Simulation summary

LAK gives a substitutional P impurity at the S site (4-fold site) in nonacobalt octasulfide (Co9S8) [I4/mmm] (substituted fraction x = 1/16) (remark: doubtful: it includes the strain energy of another functional's geometry) a substitution energy E_sub of 0.66 eV. PBEsol predicts that a substitutional S impurity at the Cl site in CsRbCl2 [P4/mmm] (substituted fraction x = 1/16) has a substitution energy E_sub of 3.38 eV. PBEsol predicts that Si substituting for In (site 1 of 2) in In2Ga3As5 [Cm] (1 in 6) (remark: doubtful) has a substitution energy E_sub of 0.53 eV. PET-OMat-S+D3(BJ) (machine-learned potential) gives a substitutional Ta impurity at the Sn site in Pb2SnTiO6 [P4mm] (substituted fraction x = 1/4) a substitution energy E_sub of -4.21 eV. PET-OMat-S (machine-learned potential) gives Sb substituting for Ge in GeBi2Se4 [R3m] (1 in 4) (remark: doubtful: it includes the strain energy of another functional's geometry) a substitution energy E_sub of -0.06 eV. PBE gives a substitutional S impurity at the N site (next to 1 Ga and 3 In) in In2GaN3 [P6_3mc] (substituted fraction x = 1/18) (remark: doubtful: it includes the strain energy of another functional's geometry) a substitution energy E_sub of 0.21 eV. revPBE predicts that a substitutional B atom in elemental silicon-I (substituted fraction x = 1/32) has a substitution energy E_sub of 0.70 eV. RPBE predicts that a substitutional Ca impurity at the Sc site in Y3ScCu4 [Im-3m] (substituted fraction x = 1/4) (remark: doubtful: it includes the strain energy of another functional's geometry) has a substitution energy E_sub of 0.14 eV. PET-OMat-S (machine-learned potential) predicts that a substitutional Sb impurity at the Te site in alpha-molybdenum(IV) telluride (substituted fraction x = 1/16) (remark: doubtful: it includes the strain energy of another functional's geometry) has a substitution energy E_sub of 0.93 eV. PET-OMat-S (machine-learned potential) gives a substitutional Sn impurity at the Ga site in In3GaP4 [Amm2] (-0.75% (001) epitaxial strain, dopant fraction 1/4) a substitution energy E_sub of 0.87 eV. PET-MAD-S 1.6 (machine-learned potential) predicts that Sb substituting for Sn (site 1 of 2) in CdZnSn2O6 [R3] (1 in 8) has a substitution energy E_sub of 0.74 eV. LDA predicts that a substitutional P impurity at the S site (next to 3 Sn) in TiSnS2Te2 [P3m1] (substituted fraction x = 1/8) (remark: doubtful: it includes the strain energy of another functional's geometry) has a substitution energy E_sub of 1.17 eV.